DFT results

| Formula | Space group | Theory | Result |
|---|---|---|---|
| SrBiO3 | P21/c | DFT (r2SCAN) | mean voltage with Li down to 1.5 V 1.97 V; capacity for Li down to 1.5 V 311 mAh/g; change of volume with Li down to 1.5 V 53 %; share of the capacity that fully reducing Bi could supply 100 % |
| BiAl(BO3)2 | R-3 | DFT (r2SCAN) | mean voltage with Li down to 1.5 V 2.51 V; capacity for Li down to 1.5 V 227 mAh/g; change of volume with Li down to 1.5 V 23 %; share of the capacity that fully reducing Bi could supply 100 % |
| ferrous titanate | Cc | r2SCAN+U | mean voltage with Li down to 1.5 V 2.15 V; capacity for Li down to 1.5 V 353 mAh/g; change of volume with Li down to 1.5 V 23 %; share of the capacity that fully reducing Fe could supply 100 % |